| crystal | symmetry | system | method | remark | result |
|---|---|---|---|---|---|
| Pb3Cd2Te5 | R-3m | - | r2SCAN meta-GGA | - | heat of formation -0.5 eV per atom |
| ordered Sr0.5Ca0.5Y2O4 | F-43m | - | DD-r2SCANH | - | calculated band gap E_g 6.7 eV |
| CdI2-type silicon disulfide | - | +4.5% shear strain between [0001] and [1-100] | HSE06+D3 | - | calculated minimum direct energy gap 2.849 eV; energy difference ΔE with respect to the unstrained lattice 0.604 meV/atom; σ_shear 0.213 GPa |
| SrTlO6Cl | P312 | - | MN15-L | - | m_e* 0.39 m0 |
| Cu2MgSnS2Se2 | C2 | - | DFT-LDA | doubtful: it includes the strain energy of another functional's geometry | heat of formation -0.6 eV per atom |
| K2Al2Se3S | Pm | - | mBEEF | - | calculated band gap E_g 3.6 eV |
| ordered Mn2Ga0.5In0.5 | Cmmm | - | SevenNet-l3i5 (machine-learned potential) | doubtful: it relaxed to a cell whose proportions differ from the given one's by over 8%; without LO-TO splitting | maximum zone-center phonon frequency (no LO-TO splitting) 237 cm-1 |
| CaLaFe4Si4 | P4/mmm | - | HSE06 hybrid DFT | without LO-TO splitting | maximum zone-center phonon frequency (no LO-TO splitting) 451 cm-1 |
| PtPd3Ge4 | Pm | +3.38% shear strain between [100] and [010] | r2SCAN+rVV10 | - | D(E) averaged from about 0.2 eV below to about 0.2 eV above E_F 0.253 states/eV per atom |
| In4B3P7 | Imm2 | - | DFT (PBEsol) | - | volume per atom 18 Å^3/atom |
| CdZnSnO4 | Pmma | -3% uniaxial strain along [001], other dimensions held | r2SCAN meta-GGA | - | uniaxial stress (+ tensile, − compressive) -6.423 GPa |
| ordered Cd0.75Hg0.25S | R3m | +3% biaxial strain in the (11-20) plane | HSE06 hybrid DFT | - | calculated minimum direct energy gap 1.253 eV; median energy of optical transitions 6.192 eV |
| SrAg2GeS4 | Pmn2_1 | - | HSE06 hybrid DFT | - | volume per atom 25 Å^3/atom |
| TaMoNiAl | F-43m | +0.75% uniaxial strain along [001] | HSE06 hybrid DFT | - | calculated band gap E_g 0.0 eV |
| C3H3FN2O3 | P2_1/m | - | r2SCAN+D3(BJ) | - | bulk modulus B_0 10 GPa |
| NaBiSn2O6 | Cmm2 | - | DFT (PBEsol) | - | heat of formation -1.5 eV per atom |
| V3W4 | R-3 | - | r2SCAN meta-GGA | - | calculated band gap E_g 0.0 eV |
| HfTi3CN2 | P1 | -2.4% uniaxial strain along [100], other dimensions held | r2SCAN meta-GGA | - | calculated band gap E_g 0.0 eV |
| SrBaZrVO6 | F-43m | - | DFT-LDA | doubtful: it includes the strain energy of another functional's geometry | heat of formation -3.6 eV per atom |
| Ba4AgAu2Bi | R-3m | - | PET-OMat-S (machine-learned potential) | - | volume per atom 36 Å^3/atom |
| BaRu2Ge2 | Fddd | at 1.5 GPa | r2SCAN meta-GGA | - | maximum first-shell bond length around barium 3.709 Å; (V − V_0)/V_0 -1.435 % |
| MgBe3SeTe3 | R3m | - | PET-MAD-S 1.6+D3(BJ) (machine-learned potential) | - | min. optical phonon freq. at Γ (imag. as negative) 43.38 cm-1 |
| aluminum | Im-3m | at 5 GPa | AM05 | - | D(E) averaged from about 0.2 eV below to about 0.2 eV above E_F 0.397 states/eV per atom; Fermi-surface average of v_F 15.96 10⁵ m/s |
| Sr2IrPt3Al4 | P-4m2 | - | HSE06 hybrid DFT | - | volume per atom 19 Å^3/atom |